{"formula": "Hf2PdAs4", "sg": "P-4m2, no. 115", "case": "shear strain of +0.75% between the [110] and [001] directions", "xc": "PET-OMAD-S (machine-learned potential)", "strain energy per atom [meV per atom]": 0.193, "shear component of the stress tensor [GPa]": 0.457}
{"formula": "NiPtAg4Cu10", "sg": "Pm, no. 6", "case": "ε_[001] = -3%, uniaxial", "xc": "EAM (force field)", "strain energy per atom [meV per atom]": 6.025, "uniaxial stress σ (positive in tension) [GPa]": -4.669}
{"formula": "HgCoC4N4Se4", "sg": "I-4", "case": "+0.8% biaxial strain in the (001) plane", "xc": "PET-OMat-S+D3(BJ) (machine-learned potential)", "remark": "doubtful: it relaxed to a cell whose proportions differ from the given one's by over 8%", "strain energy per atom [meV per atom]": 0.165, "mean in-plane normal stress in the tension-positive convention [GPa]": 0.156}
{"formula": "ordered In0.6Al0.4As0.4Sb0.6", "sg": "Cm, no. 8", "case": "biaxial ε∥ = +1%, (001) plane", "xc": "DFT-PBEsol", "strain energy per atom [meV per atom]": 1.550, "mean in-plane normal stress in the tension-positive convention [GPa]": 0.834}